| Formula | Symmetry | System | Theory | Remark | Result | expt. |
|---|---|---|---|---|---|---|
| trigonal Ga$_{3}$P$_{2}$As | #156 | (11-20)-oriented surface, 5.8 Å film | PBEsol | - | surface formation energy 0.84 J/m^2 | - |
| orthorhombic ZrTi$_{3}$Ge$_{4}$Si$_{4}$ | #21 | - | PBEsol | - | density of states N(E) averaged over approximately E$_{F}$ ± 0.4 eV 0.348 states/eV per atom; alloy formation enthalpy from the F222 parent compounds TiGeSi and ZrGeSi 14.97 meV/atom | - |
| monoclinic Sc$_{4}$AlInN$_{6}$ (scandium aluminum indium nitride) | #12 | (0 1 0)-oriented surface, 9.4 Å film | r2SCAN | - | theoretical direct gap E$_{g}$,dir 1.345 eV | - |
| InN | F-43m | (110) surface, 5.4 Å film | HSEsol | - | theoretical direct gap E$_{g}$,dir 1.432 eV | bulk InN (zincblende, F-43m): band gap = 0.61 eV (direct) |
| monoclinic In$_{4}$GaB$_{3}$Al$_{2}$Sb$_{10}$ | #5 | - | PET-OMat-S (machine-learned potential) | - | Voigt–Reuss–Hill shear modulus 27.05 GPa; polycrystalline Young's modulus (Hill) 68.96 GPa; frequency of the highest optical mode at Γ in the computed cell 479.3 cm⁻¹; alloy formation enthalpy from the C2221 parent compounds In$_{2}$Ga$_{2}$AlSb$_{5}$ and In$_{2}$B$_{2}$AlSb$_{5}$ -14.47 meV/atom; Poisson's ratio (Hill) 0.275; theoretical Vickers hardness (H$_{v}$, empirical model) 4.085 GPa | - |
| tetragonal Zr$_{2}$Ga intermetallic | #140 | (1 0 0)-oriented surface, 9.9 Å film | optB88-vdW | - | density of states N(E) averaged over approximately E$_{F}$ ± 0.2 eV 0.993 states/eV per atom | - |
| SnGe | P3m1 | Mn substituting for Sn (site 3 of 4), 1 in 16 | r2SCAN | doubtful: the moment doesn't fit the electron count, so bands are partly filled on this k-mesh | theoretical E$_{LUMO}$ − E$_{HOMO}$ 0.000 eV | - |
| TaNbC2 | R-3m | (11-20) surface, 6.3 Å film | PBEsol | - | workfunction 4.19 eV | - |
| monoclinic hafnium titanate (HfTiO$_{4}$) | #13 | - | PBE | - | cell volume per atom 12.8 Å³ per atom | - |
| monoclinic GaB$_{6}$As | #5 | - | PBE | - | density of states N(E) averaged over approximately E$_{F}$ ± 0.4 eV 0.149 states/eV per atom | - |
| rhombohedral zinc silicon nitride (ZnSiN$_{2}$) | #160 | C substituting for N (next to 1 Si), 1 in 14 | MACE-MPA-0 (machine-learned potential) | - | ΔE$_{sub}$ 2.47 eV | - |
| rhombohedral In$_{2}$PSb | #160 | - | PBE | - | cell volume per atom 31.4 Å³ per atom | - |